Formula  Space group  System  Method  Remark  Result
F-terminated amorphous SiO2 (4.1 F nm⁻²)  -  surface Si atom (bonded to 3 O and F, and to N of the adsorbate; 0.9 Å below the adsorbate-free surface's top heavy atom) beside intact adsorbed Mo(NtBu)2(NMe2)2, at a coverage of 0.69/nm²  PBEsol ΔSCF on r²SCAN+rVV10 geometries  its lab check passed, but had no case like this; one small patch, and a learned potential made the glass; the surface is metastable, as it has a lower form  binding energy E_b of the silicon 2p3/2 level with respect to the vacuum level of the surface without adsorbates (calibrated to one measured line) 108.90 eV; silicon 2p3/2 core-electron binding energy shift (ΔCEBE) from the same level in the substrate -0.35 eV
Si-terminated NiSi2(111) with 15.6 Si per nm² preadsorbed plus adsorbed atomic C  -  in-plane cell area 1.15 nm²  RPBE//rev-vdW-DF2  the same calculation in rev-vdW-DF2 missed its lab check on clean surfaces; the surface itself rearranges; an adsorbed state may be short-lived  formation energy w.r.t. CH4(g) + H2(g) 3.41 eV; adsorption energy penalty vs. the clean surface (positive = weaker binding) 0.07 eV
wz-BeO with a cation-site Mg concentration of 41.7%  -  unstressed, one Be28Mg20O48 SQS, uniform polarity inversion across the flat-layer hexagonal state  PBEsol  -  P_s = ΔP/2 along the c axis 93.3 μC/cm2
Si-site vacancy close to the SiO2/Si0.5Ge0.5(001) interface with relaxed Si0.5Ge0.5  -  1.8 Å into the Si0.5Ge0.5 from interface 2, at a site bonded to 1 Ge + 1 O + 2 Si  HISS  one site in one model; the defect moves or rebonds away from this site; includes a wider rearrangement of the stack; not converged with the cell's size; the same calculation in HSE06 missed its lab check  energy of the +1/0 transition level relative to the valence-band edge of Si0.5Ge0.5 0.37 eV
tetragonal rutile stannic oxide  -  Co_Sn, charge -1, spin 2, approx. D2h  PBEsol on HSE06 geometries  -  total spin population on the Co atoms 2.95 electrons; total spin population on the O atoms 1.01 electrons; total spin population on the Sn atoms 0.03 electrons
monoclinic hafnium dioxide  -  (Al_Hf + S_O) complex, charge 0, spin 1/2, on the O site with 3 Hf at a mean 2.08 Å, about C1 symmetry, nucleus: Hf with 6 O at 2.04 to 2.24 Å and 1 S at 2.71 Å, 2.71 Å from the atom with the most spin  PBEsol on HSE06 geometries  this charge is never the stable one; the isotropic part lacks core polarization  ¹⁷⁷Hf Fermi contact hyperfine interaction 35.2 MHz; axial part (A∥ − A_iso)/2 of the ¹⁷⁷Hf hyperfine tensor 7.36 MHz
amorphous HfO2 on amorphous SiO2  -  Hf atom (bonded to 7 O at 2.02 to 2.71 Å; bonded to the added O; 1.6 Å into the amorphous HfO2 from the interface) at interstitial O (charge 0; 1.8 Å into the amorphous HfO2 from the interface) in a stack  r²SCAN ΔSCF on HSE06 geometries  atoms' shifts narrowly missed their lab check; one small model of the interface; includes a wider rearrangement of the stack; atoms move off their sites; the frozen core made Hf's shifts 21% too large in test molecules  Hf 4f binding energy shift relative to the average inside the defect-free amorphous HfO2 -0.01 eV
amorphous silicon nitride with excess silicon and 13 at.% incorporated H (SiN:H, simulated as Si52N56H16)  -  reaction Si-Si + HCl → Si-Cl + H-Si of one molecule with one Si-Si bond, mean from a sample of 3 typical bonds  rev-vdW-DF2 on r²SCAN+rVV10 geometries  barely checked against measurements; the glass is a bond-switching model; probably about 0.2 eV too low, to judge by coupled cluster on molecules; many such bonds gave no path; at some sites the attacked bond doesn't fully break  ΔE‡ (relative to the separated gas molecule and glass) 2.40 eV; E_a (from the molecule's lowest state next to the bond) 0.60 eV
amorphous InGaZnO4 (cooled at 270 K/ps)  -  O atom (of a hydroxyl; neighbours Zn at 1.97 Å (which has 4 O), Zn at 2.06 Å (4 O), Ga at 2.10 Å (5 O); H at 0.984 Å; 0.98 Å from the defect) at interstitial H (charge +1; as a hydroxyl; nearest metals Zn at 2.3 Å, Zn at 2.5 Å, Ga at 2.7 Å, Ga at 3.0 Å and In at 3.0 Å), 1 eV broadening, energy scale calibrated to ZnO's measured peak  r²SCAN with a full core hole  not checked against measurements; a learned potential made the glass  maximum cross-section σ_max of the 1st of 2 O K-edge absorption peaks 1.32 Mb; σ_peak (O K-edge, 2nd of 2 peaks) 1.05 Mb
near-interface trivalent germanium (two Ge back bonds, one O back bond), Al2O3 on Ge(001)  -  0.9 Å into the Ge from interface 1, the upper (001) face of Ge against Al2O3, total charge 0, reaction: Ge• + HF → Ge-F + H  r²SCAN + harmonic transition-state theory  one path at one site in one model; the released atom ends up bonded, not free; only H's modes are counted; no tunnelling; not checked against measurements  k_H/k_D for the forward reaction at 125 °C 4.2; k_H/k_D for the forward reaction at 400 °C 2.4
the second intermediate in the aqueous cleavage of the Si-O bond of Si(OH)3-OSi(CH3)3 (a cluster model of a silylated oxide or low-k film) by HF  -  3 further explicit waters, etchant at 1 mol/L, associative path; at this point: adduct  ωB97M-V/SMD//B3LYP-D4  -  Si-O WBO (bond to leaving group) 0.41; IAO-derived charge of the silicon center 1.92 e; IAO partial charge of the leaving oxygen atom -0.83 e; Wiberg bond order of the new Si–F bond 0.51
V_O near the amorphous-Al2O3/ZnO(11-20) interface  -  2.3 Å into the ZnO from interface 1, total charge 0, reaction: the O vacancy + H2 → 2 H on its cations  HISS + transition-state theory with a kT/h prefactor  one path at one site in one model; more than one step, with one saddle converged; not checked against measurements  log10 of the ZPE-corrected forward rate constant in s⁻¹ at 125 °C 10.8; log10 of the ZPE-corrected forward rate constant in s⁻¹ at 400 °C 11.9; log10 of the ZPE-corrected reverse rate constant in s⁻¹ at 125 °C -7.5; log10 of the ZPE-corrected reverse rate constant in s⁻¹ at 400 °C 1.0
Si(100)-(2×1), with one H on each dimer atom  -  C atom (in C5H3F6O2; bonded to 3 F and C; one of 2 alike) of reacted hexafluoroacetylacetone (enol) (turned into C5H3F6O2 (with H from the slab, on Si)), coverage 0.85 per nm²  HSE06 ΔSCF on r²SCAN+rVV10 geometries  not checked against measurements; other products may be lower  C 1s chemical shift relative to C bonded to 3 F and C in gas-phase Hhfac, mean of 2 such atoms -1.95 eV
one H2 molecule on free-standing trigonal-prismatic (1H) monolayer MoS2 with a single-ring pore of three Mo and three S columns  -  chemisorbed  HSE06-D3(BJ) on r²SCAN+rVV10 geometries  one such state, which may not be the lowest  largest antiparallel local magnetic moment (magnitude, within the PAW sphere) 0.74 μB; μ_max (PAW sphere) 0.74 μB; computed zone-center energy gap in a periodic sheet of 72 atoms 0.93 eV
reaction Mo(PhEt)2* → Mo(cyclo[C(CHCH3)CHCHCHCHCH])(PhEt)* + H* on Mo(110) precovered with 0.6 PhEt per nm²  -  1.75 nm² cell, PhEt: ethylbenzene  RPBE//rev-vdW-DF2  the reactant is unbound in this method, so this means little  activation energy from the adsorbed reactant 0.48 eV
polar Pca2_1 Hf0.5Zr0.5O2(001) slab between the Ti faces of two TiN(111) electrodes shorted together  -  8 cation planes thick, ordered alloy, rock-salt TiN strained to fit the film, abrupt single-domain model, polarization counted from cubic fluorite, polarized from bottom to top, with one added H atom between cation planes 7 and 8 from the bottom, one per 79 Å², neutral cell, planes counted from the interface that the polarization points away from  r²SCAN+rVV10  not checked against measurements; the film became distorted at an interface  mean net Bader charge on the cations of cation layer 7 2.54 e; mean net Bader charge on the cations of cation layer 8 1.98 e
amorphous In-Ga-Zn oxide (In:Ga:Zn = 2:1:1)  -  O atom (bonded to 3 In; to 4 In without the defect; 3.32 Å from the defect) at an O vacancy holding two H (charge 0; as two H on metals; the missing O was bonded to 1 In, 2 Ga and 1 Zn; nearest metals Ga at 1.7 Å, Zn at 1.8 Å, In at 2.2 Å, Ga at 3.1 Å and In at 3.7 Å)  r2SCAN  such values missed their lab check; a learned potential made the glass  C_Q (e²qQ/h) of ¹⁷O 3.04 MHz; asymmetry parameter of the nuclear quadrupole interaction 0.49
hydroxylated α-Al2O3(0001) slab carrying 15.3 bridging OH groups per square nanometer of surface  -  Al atom (in CH3AlClO3; bonded to C and Cl, and to 3 O of the surface) of the adsorbed product of the step O-AlMeCl* + O3 → O-AlCl(CH2-OOOH)* (earlier: AlMe2Cl monomer binds at O-H and loses Me as CH4), at a coverage of 0.73/nm²  HSE06 ΔSCF on r²SCAN+rVV10 geometries  its lab check passed, but had no case like this; its calibration, in a metal, may not carry over; the product may have lower forms  binding energy E_b of the aluminum 2p3/2 level with respect to the vacuum level of the surface without adsorbates (calibrated to one measured line) 77.97 eV
[Co(C3H4N2)2(H2O)4]³⁺ dissolved in water  -  octahedral, singlet, ligand bound by 2 ring N, protonated at ring N ×2; ligand, in any protonation state: imidazole  ωB97M-V/SMD//B3LYP-D4 with 12 explicit outer waters  -  net intrinsic atomic orbital charge of the outer-sphere water molecules 0.66 e
gaseous TiCl3(dmae)⁻  -  doublet, anion of: trichloro(2-dimethylaminoethoxo)titanium  ωB97X-D3(BJ)  -  Hirshfeld charge on Ti 0.30 e; min. signed Hirshfeld charge on one Cl atom -0.39 e; most positive Cl net atomic charge by Hirshfeld partitioning -0.34 e; Hirshfeld charge on the 2-dimethylaminoethoxo ligand -0.24 e; Hirshfeld spin population ρ_spin(Ti) 0.90; Hirshfeld spin population per Cl atom 0.04
rhombohedral bismuth triselenide  R-3m  Be_Bi, optimal growth conditions for doping, Be at -1.88 eV and Bi at -1.09 eV on a chemical-potential scale where the pure elements are 0  r²SCAN+rVV10 with HSE06 band edges  not checked against measurements  energy of formation for net charge +1 with the electron chemical potential at the VBM 1.54 eV; energy of formation for net charge -1 with the electron chemical potential at the VBM 1.40 eV; formation energy ΔE_f with the Fermi level at the center of the bandgap 0.99 eV
Ru(0001) (clean surface)  -  N atom (bonded to 2 C and Zr) of intact adsorbed Zr(NEtMe)4, at a coverage of 0.63/nm²  RPBE ΔSCF on r²SCAN+rVV10 geometries  not checked against measurements; the hole is probably overscreened in this small cell; a charge-transfer final state, so the main line may lie higher  core-level N 1s binding-energy shift (relative to N bonded to 2 C and Zr in gaseous Zr(NEtMe)4, after adding the adsorbate-free surface's work function) 0.03 eV
interstitial O near the interface of monoclinic ZrO2(001) on amorphous SiO2  -  2.4 Å into the monoclinic ZrO2 from interface 1, bonded to 1 O at charge +2, bonded to 1 Si + 1 Zr at charge -2  HISS  one site in one model; the defect moves or rebonds away from this site; the same calculation in HSE06 missed its lab check  spacing of the (q/q−1) and (q+1/q) charge transition levels, U_eff = ε(q/q−1) − ε(q+1/q), at q = 0 1.38 eV; spacing of the (q/q−1) and (q+1/q) charge transition levels, U_eff = ε(q/q−1) − ε(q+1/q), at q = -1 -0.56 eV
lone Zn adatom on bare wurtzite ZnO(10-10)  -  unreacted on the surface  r²SCAN+rVV10  this method missed its lab check  E_bind vs. free atom (> 0 if bound) 1.09 eV
wurtzite gallium(III) nitride  P63mc  Cr_Ga, charge -1, spin 2, about C3v symmetry, nucleus: Ga with 4 N at 1.91 to 1.96 Å, 3.19 Å from the atom with the most spin, mean of 3 alike  DD-PBE0 on HSE06 geometries  -  ⁶⁹Ga quadrupole coupling constant -8.93 MHz; N↑ − N↓ in the atom's Voronoi cell 0.004 electrons
the aqueous cleavage of the Si-Si bond of Si(OH)-Si at a corner of a ten-atom cage cut from silicon and capped with H, as on a (111) face (a cluster model of silicon) by F⁻ with NH4⁺  -  3 further explicit waters, etchant at 1 mol/L, its parts already together, associative path  ωB97M-V/SMD//B3LYP-D4  this method missed its lab check; no saddle was found, so a constrained structure stands in for it  relative Gibbs energy of TS2 (Si-Si cleavage, 25 °C, separated reactants = 0) 56.5 kJ/mol
gaseous Si2Cl6  -  name: hexachlorodisilane (HCDS)  G0W0@ωB97X-D3(BJ)//ωB97X-D3(BJ)  -  negative of the energy of occupied level 1 relative to vacuum, counted from the highest, degenerate levels grouped 10.9 eV; negative of the energy of occupied level 2 relative to vacuum, counted from the highest, degenerate levels grouped 12.1 eV; negative of the energy of occupied level 3 relative to vacuum, counted from the highest, degenerate levels grouped 12.3 eV; negative of the energy of occupied level 4 relative to vacuum, counted from the highest, degenerate levels grouped 12.7 eV; negative of the energy of occupied level 5 relative to vacuum, counted from the highest, degenerate levels grouped 13.2 eV; negative of the energy of occupied level 6 relative to vacuum, counted from the highest, degenerate levels grouped 14.8 eV
the gas-phase protolysis CuI + CH3CH(CH3)OH → Cu(CH3CH(CH3)O) + HI  -  -  ωB97X-D3(BJ)  -  r_Cu–O (new bond in product 1) 1.80 Å; Mayer bond order of the first product's new copper–oxygen bond 0.83; Cu Hirshfeld charge (first product) 0.41 e; d(H–I) of the new bond in the second product 1.61 Å; Mayer bond order of the new H-I bond in the second product 0.99
Ge(100)-p(2×2) (clean, buckled dimers)  -  Si atom (bonded to 4 O) of intact adsorbed Si(OEt)4, at a coverage of 0.78/nm²  r²SCAN ΔSCF on r²SCAN+rVV10 geometries  not checked against measurements  core-level Si 2p3/2 binding-energy shift (relative to Si bonded to 4 O in gaseous Si(OEt)4) 0.33 eV; initial-state part of the Si 2p3/2 shift (relative to Si bonded to 4 O in gaseous Si(OEt)4) 1.68 eV; final-state (screening) part of the Si 2p3/2 shift (relative to Si bonded to 4 O in gaseous Si(OEt)4) -1.35 eV
Al(CH3)2Cl adsorbed on Al-terminated RuAl(100) precovered with 1.9 chd per nm²  -  1.61 nm² cell, chd: 1,3-cyclohexadiene  optB88-vdW//rev-vdW-DF2  the same calculation in rev-vdW-DF2 missed its lab check on clean surfaces; the clean surface's cell may differ in width  adsorption energy penalty vs. the clean surface (positive = weaker binding) -0.08 eV
β-phase Si3N4 (0001) surface with areal densities of 6.0 NH2/nm² and 6.0 NH/nm²  -  band of the symmetric N-H stretch of NH2 bonded to Si (one mode per cell) at the reacting site after the step N-HfCl(NH2)2* + NH3 → N-Hf(NH2)3* + HCl (earlier: HfCl4 binds at N-H and loses Cl as HCl, then NH3 replaces the grafted group's Cl with NH2, releasing HCl (twice)), in-plane cell area of 1.5 nm²  PBEsol  not checked against measurements; the product may have lower forms; rough, from few k-points  integrated IR absorption intensity per cell, summed over both in-plane polarisations 56 km/mol
gas-phase reaction Cu(C5Me5)2 → Cu(C5Me5) + C5Me5  -  -  a collision-limit estimate on PBE0-D3(BJ)  not checked against measurements; the functionals disagree widely  log10 of an upper bound on the high-pressure rate constant in s⁻¹ at 200 °C -5.7; log10 of an upper bound on the high-pressure rate constant in s⁻¹ at 300 °C -1.4; log10 of an upper bound on the high-pressure rate constant in s⁻¹ at 400 °C 1.7